Calculated properties

Formula  Case  Method  Remark  Result
S diffusion along the coincidence interface of Rh(111) with Al-terminated α-Al2O3(0001)  matched at 3:1 surface cells, rotated by 30°, Al2O3 strained by -2.2% and -2.2%  RPBE  the same calculation in r2SCAN missed its lab check; an idealized interface; the cell's two interfaces act on each other across the thin layer  segregation energy from the energetically most favorable site in bulk rhodium (negative if exothermic) -1.13 eV
Hf diffusion along the coincidence-site-lattice interface between Rh(111) and O-terminated α-quartz SiO₂(0001)  matched at 13:4 surface cells, rotated by 13.9°, SiO2 strained by -1.5% and -1.5%  RPBE  the same calculation in r2SCAN missed its lab check; an idealized interface; metastable, as the host can rebuild around the defect  segregation energy from the energetically most favorable site in bulk rhodium (negative if exothermic) -2.40 eV
Zn-doped Σ9 (221)[11̄0] symmetric tilt grain boundary in fcc Rh  1.15 solute atoms per nm²  DFT (PBEsol)  the same calculation in r2SCAN missed its lab check  strongest-binding-site segregation energy, relative to the most stable site in bulk Rh (negative if bound) -0.12 eV